{"formula": "Sm2Ge2O7", "sg": "Fd-3m", "case": "F on O's site", "xc": "a hydrogen-like model (on r2SCAN+rVV10's band mass)", "remark": "a hydrogen-like estimate; 4f levels left out", "F's donor level below the conduction-band bottom, by HSE06 [eV]": 0.01, "defect's deepest level by HSE06, from the nearer band edge [eV]": 0.01}
{"formula": "monoclinic Mg4Sc5In3S16", "sg": "P2", "case": "substitutional F on the S site", "xc": "the study of a defect in HSE06 (with r2SCAN+rVV10's lattice and size correction)", "F's donor level below the conduction-band bottom, by HSE06 [eV]": 0.28, "defect's acceptor level by HSE06, above the valence-band top [eV]": 2.67, "defect's deepest level by HSE06, from the nearer band edge [eV]": 0.28}
{"formula": "trigonal Cd4Nb2O9", "sg": "P-3c1", "case": "substitutional F on the O site", "xc": "the study of a defect in HSE06 (with r2SCAN's lattice and size correction)", "F's donor level below the conduction-band bottom, by HSE06 [eV]": 0.34, "defect's deepest level by HSE06, from the nearer band edge [eV]": 0.34}
{"formula": "tetragonal Th3SiS8", "sg": "I-42m", "case": "substitutional F on the S site", "xc": "the study of a defect in HSE06 (with r2SCAN+rVV10's lattice and size correction)", "F's donor level below the conduction-band bottom, by HSE06 [eV]": 0.77, "defect's acceptor level by HSE06, above the valence-band top [eV]": 2.11, "defect's deepest level by HSE06, from the nearer band edge [eV]": 0.77}
{"formula": "cubic Tb2Ge2O7 (terbium pyrogermanate)", "sg": "Fd-3m", "case": "substitutional F on the O site", "xc": "the study of a defect in HSE06 (with r2SCAN+rVV10's lattice and size correction)", "remark": "4f levels left out", "F's donor level below the conduction-band bottom, by HSE06 [eV]": 0.14, "defect's acceptor level by HSE06, above the valence-band top [eV]": 5.01, "defect's deepest level by HSE06, from the nearer band edge [eV]": 0.14}